First-principles data

1. cubic KAgNi2F6 (Fm-3m, no. 225): r2SCAN+U fit to orders, Monte Carlo Néel temperature from energy mapping 207 K
2. orthorhombic SiO2N (Fdd2, no. 43): r2SCAN meta-GGA atomic volume 15 Å3/atom
3. hexagonal KPuO2(CO3) (P63/mmc, no. 194): r2SCAN meta-GGA largest atomic magnetic moment 2.42 Bohr magnetons, magnetic polarization J 0.00 T, energy gain of the FM state over the most stable alternative spin configuration -1 meV per magnetic atom
4. rhombohedral Cs3Cl2 (R-3m, no. 166): optB86b-vdW crystal density 2.95 g cm⁻³, energy relative to the most stable decomposition products 53 meV/atom, Fermi-level density of states 0.25 per eV per atom
5. K4Nb4V2O17 (P3m1): r2SCAN meta-GGA crystal density 3.81 g cm⁻³, energy relative to the most stable decomposition products 53 meV/atom, cohesion energy 5.89 eV per atom
6. orthorhombic PrFeO3: r2SCAN+U crystal density 6.72 g cm⁻³, energy relative to the most stable decomposition products -46 meV/atom [measured: density = 6.82 g/cm³ (single crystal, X-ray density, X-ray diffraction)]
7. tetragonal Y2MgNi2 (P4/mbm, no. 127): r2SCAN meta-GGA net magnetization 0.0 μ_B/atom
8. NaYbO2 (R-3m): r2SCAN meta-GGA atomic volume 13 Å3/atom
9. tetragonal SrCoN (P42/mmc, no. 131): r2SCAN meta-GGA crystal density 5.26 g cm⁻³, cohesion energy 4.35 eV per atom, Fermi-level density of states 0.057 per eV per atom
10. filled skutterudite BaOs4P12: DFT (PBE) theoretical band gap 0.0 eV [measured: band gap = 0 eV (filled skutterudite, a metal, no gap)]
11. cubic TiAuIn (F-43m, no. 216): HSE06 hybrid DFT theoretical band gap 0.7 eV
12. Fe2Mo3O12 (Pm), element: Fe: r2SCAN, calibrated Mössbauer isomer shift (IS) of iron-57 0.48 mm/s